[r²SCAN] Sr2HfTiO6 in Amm2, +3% biaxial strain in the (001) plane, other dimensions held: energy relative to the unstrained cell = 26.88 meV/atom, mean in-plane stress, positive in tension = 10.16 GPa